## orthorhombic PbTiCSn [#25], at 1 GPa
PBE+D3(BJ) results
remark: doubtful
mean Fermi velocity: 3.970 10⁵ m/s

## trigonal Sn4TaS10 [#164], -0.8% uniaxial strain along [1-100]
rVV10 results
mean transverse strain: 0.231 %

## monoclinic zinc tin trioxide [#12]
MACE-MPA-0+D3(BJ) (machine-learned potential) results
bulk modulus: 128 GPa

## B2 CoHf [Pm-3m]
GGA-PBE results
remark: not the ground state; doubtful
density of states within about 0.2 eV of the Fermi level: 0.770 states/eV per atom
largest spin moment on one atom: 0.946 μB

## rhombohedral Bi2Sb2S3Se3 [#160], +1.5% uniaxial strain along [1-100], other dimensions held
r²SCAN+D3(BJ) results
calculated smallest direct gap: 0.509 eV

## bcc platinum
GGA-PBEsol results
density of states within about 0.2 eV of the Fermi level: 1.011 states/eV per atom
mean Fermi velocity: 6.545 10⁵ m/s

## RuNi5Cu [P-6m2]
GGA-PBE results
density: 9.349 g/cm³
mean distance to the nearest neighbour: 2.508 Å
lattice constant a: 2.557 Å
lattice constant c: 28.73 Å
mean distance from the Ni site to its 12 nearest neighbours: 2.536 Å

## tetragonal HfZr3O8 [#115]
HSE06@PBE results
calculated band gap: 6.16 eV

## BN [Fmm2], +0.75% biaxial strain in the (010) plane
LDA results
lowest optical phonon at the zone centre (negative if imaginary): 758.5 cm⁻¹

## AuCuO4 [Amm2], at 1 GPa
vdW-DF-C09 results
density of states within about 0.2 eV of the Fermi level: 0.586 states/eV per atom

## tetragonal barium hydride iodide [#129], +2.25% shear strain between [100] and [001]
r²SCAN results
electron effective mass: 0.46 electron masses

## hexagonal WAs [#186]
PET-MAD-S 1.6 (machine-learned potential) results
remark: doubtful: the cell is unstable against strain in DFT
elastic constant C11: 148.6 GPa
elastic constant C12: 159.2 GPa
elastic constant C13: 42.40 GPa
elastic constant C33: 631.5 GPa
elastic constant C44: 30.90 GPa